Simulation summary

## CdBiO<sub>2</sub>Br (P2<sub>1</sub>/m)
PBEsol results
volume: 19.9 Å³/atom

## ZnBi (Pbca), (010) facet, 12.2 Å film
WC results
calculated band gap: 0.00 eV

## Sb2Se2Te, sheet, under +1.5% of biaxial strain in its plane
PBE+D3(BJ) results
remark: doubtful
electron affinity: 4.57 eV

## Sc<sub>3</sub>InAl<sub>2</sub>N<sub>6</sub> (Cm)
PBEsol results
remark: doubtful
mean electronic relative permittivity: 8.568
long-wavelength refractive index (mean over directions): 2.927

## Sn2SSe (R-3m), Sb substituting for Se, 1 in 7
SevenNet-0 (machine-learned potential) results
substitution energy: 0.90 eV

## Ta<sub>3</sub>CN<sub>2</sub> (Amm2)
PBE results
lattice constant a: 2.934 Å
lattice constant b: 9.225 Å
lattice constant c: 5.217 Å
density: 13.71 g/cm³
mean distance to the nearest neighbour: 2.101 Å
shortest distance between two atoms: 2.048 Å

## Cu3CdAl8 (Cmmm), neutral Cd-on-Al antisite (next to 5 Al, 2 Cd and 2 Cu), 24-atom cell, from the pure elements
PBEsol results
formation energy: 0.42 eV

## NbMoS<sub>2</sub>Se<sub>2</sub> (P3m1), neutral sulfur-on-molybdenum antisite, 24-atom cell, from the pure elements
PET-OMat-S (machine-learned potential) results
remark: doubtful: it includes the strain energy of another functional's geometry
formation energy: 5.59 eV